First-principles data

Calculations on SrCaY2S4 (#10) with r²SCAN yield an absorption of a small sphere in water (400 to 700 nm) of 19 μm²/μm³ and an absorption of a small sphere in water (700 to 1350 nm) of 33 μm²/μm³.
Calculations on Ca2RhSi2 (#12) with r²SCAN yield an absorption of a small sphere in water (400 to 700 nm) of 18 μm²/μm³ and an absorption of a small sphere in water (700 to 1350 nm) of 7.2 μm²/μm³.
With r²SCAN, we obtain for Zr2Ir2Ge (#15) an absorption of a small sphere in water (400 to 700 nm) of 12 μm²/μm³ and an absorption of a small sphere in water (700 to 1350 nm) of 4.8 μm²/μm³.
With r²SCAN, we obtain for Zn2In2Bi (#127) an absorption of a small sphere in water (400 to 700 nm) of 6.4 μm²/μm³ and an absorption of a small sphere in water (700 to 1350 nm) of 1.5 μm²/μm³.